First-principles data

According to r²SCAN+rVV10, the reaction N2H4(g) → N2H3* + H* (dissociative adsorption; N2H3 goes to the Al adatom and H to the N rest atom) at an adatom and the nearest rest atom (bare Al and bare N) on clean AlN(000-1)-2×2 with Al adatoms (1.00 nm² cell) has a R(N-Al) in the transition-state geometry, new bond of 1.96 Å, a R(H-N) in the transition-state geometry, new bond of 1.43 Å, a TS bond length of the N–H bond that is cleaved of 1.31 Å and a lower-bound estimate of the transition structure's imaginary frequency of 1275 1/cm.